Simulation summary

formula & space group & case & functional & remark & formation energy with Fermi level in mid gap [eV] \\
\hline
antifluorite magnesium silicide & - & P on the Si site, in the growth that favours it most & r²SCAN with HSE06 band edges & further charges may be stable & 0.01 \\
CaB2C2 & I4/mcm & interstitial B, in the growth that favours it most & r²SCAN with HSE06 band edges & further charges may be stable & 2.55 \\
AlCu$_2$GaO$_4$ & P$\bar{3}$m1 & Ho on the Cu site, in the growth that favours it most & r²SCAN with HSE06 band edges & further charges may be stable & 5.30 \\
rock-salt YN & Fm-3m & P on N's site, in the growth that favours it most & r²SCAN with HSE06 band edges & - & 2.20 \\